DFT results

Calculations on the point defect Cl$_{\mathrm{Si}}$ in c-Si (charge +2, spin 1/2, about C2v symmetry, nucleus: Si with 3 Si at 2.33 to 2.35 Å and 1 Cl at 2.47 Å, 4.42 Å from the atom with the most spin, mean of 2 alike) with DD-PBE0 on HSE06 geometries (remark: the isotropic part lacks core polarization) yield an isotropic ²⁹Si hyperfine coupling a of -12.6 MHz and an axial ²⁹Si hyperfine coupling b (A∥ = a + 2b) of -9.22 MHz.